When NaBeSb in P63/mmc is calculated with GW (G0W0 from r2SCAN), the calculated band gap is 1.82 eV.
Experimentally, SnS (Pnma) has a density of 5.2 g/cm³ (herzenbergite, from X-ray cell). We ran vdW-DF-cx on SnS in Pnma and found that its mass density is 5.33 g/cc and its decomposition energy (negative if stable) is -111 meV per atom.
We ran Boltzmann equation in PET-OMAD (on a structure that the potential relaxed and DFT didn't) on Sc2SeS2 in Immm (temperature: 300) and found that its mean lattice thermal conductivity κ$_L$ at 300 K (BTE, machine learning potential) is 8.70 W/mK, its lattice thermal conductivity along the most conductive direction at 300 K from the Boltzmann transport equation with a machine-learned potential is 10.70 W/mK, its lattice contribution to the thermal conductivity at 300 K, minimized over direction (Boltzmann equation, ML interatomic potential) is 6.00 W/mK, its lattice thermal conductivity anisotropy ratio κ$_{max}$/κ$_{min}$ at 300 K (BTE, machine-learned potential) is 1.77, its mean lattice contribution to the thermal conductivity at 300 K with all elements monoisotopic (Boltzmann equation, machine-learnt potential) is 8.90 W/mK and its avg. phonon linewidth/frequency (300 K, BTE, ML potential) is 2.0 %.
When Ca$_6$La$_6$O$_3$(BO$_3$)$_8$ in Cm is calculated with HSE06, the calculated direct band gap is 6.23 eV.